| Formula | Space group | Functional | Result |
|---|---|---|---|
| Y3Mg2RhIr2Sn | Amm2 | DFT-r2SCAN | mean atoms-in-molecules (AIM) charge on Y 1.66 e; mean atoms-in-molecules (AIM) charge on Mg 1.44 e; mean atoms-in-molecules (AIM) charge on Rh -2.55 e; mean atoms-in-molecules (AIM) charge on Ir -2.59 e; mean atoms-in-molecules (AIM) charge on Sn -0.14 e |
| RbMgAlCl$_6$ | P-31c | r²SCAN+rVV10 | m$_h$ (∥ ab) 4.2 m_e |
| Tl2CuF8 | C2/m | DFT-r2SCAN | V/N 13.1 Å³ per atom |
| RbAs$_2$S$_4$ | P-1 | r²SCAN+rVV10 | stiffness coefficient c$_{24}$ -1.2 GPa; stiffness coefficient c$_{25}$ -4.0 GPa; stiffness coefficient c$_{26}$ 1.3 GPa; stiffness coefficient c$_{34}$ 9.2 GPa; stiffness coefficient c$_{35}$ 4.9 GPa; stiffness coefficient c$_{36}$ 0.3 GPa |